{"compound": "W3Hf2Ta3C8", "space_group": "P2/m, no. 10", "method": "HSE06 hybrid DFT", "calculated VBM–CBM gap [eV]": 0.00}
{"compound": "PbHg3SSe3", "space_group": "P3m1, no. 156", "system": "under biaxial strain of -1.5% in the (0001) plane", "method": "PET-MAD-S 1.6+D3(BJ) (machine-learned potential)", "elastic strain energy [meV/atom]": 2.908, "mean in-plane normal stress in the tension-positive convention [GPa]": -1.035}
{"compound": "YSeCl", "space_group": "Pmmn", "method": "DFT-LDA", "remark": "doubtful: it includes the strain energy of another functional's geometry", "formation enthalpy [eV/atom]": -2.16}
{"compound": "Rb2CuNiCl6", "space_group": "P-3m1", "system": "+1% biaxial strain in the (0001) plane", "method": "HSE06 hybrid DFT", "net spin moment [Bohr magnetons per atom]": 0.30}
{"compound": "Heusler ZrRh2Sn", "space_group": "Fm-3m, no. 225", "method": "DFT (PBEsol)", "formation enthalpy [eV/atom]": -0.78}
{"compound": "trigonal BaSi2", "space_group": "P-3m1", "system": "+1.5% biaxial strain in the (11-20) plane", "method": "MS1", "mean density of states in a window of roughly ±0.2 eV centred on EF [states/eV per atom]": 0.198, "mean carrier speed at the Fermi energy [10⁵ m/s]": 5.517, "elastic strain energy [meV/atom]": 3.856, "mean in-plane normal stress in the tension-positive convention [GPa]": 1.694}
{"compound": "Pb5HgS6", "space_group": "C2/m, no. 12", "method": "HSE06 hybrid DFT", "calculated VBM–CBM gap [eV]": 1.09}
{"compound": "Cs2SI2Br4", "space_group": "I4/mmm", "method": "TASK", "effective mass of electrons [m_e]": 0.55}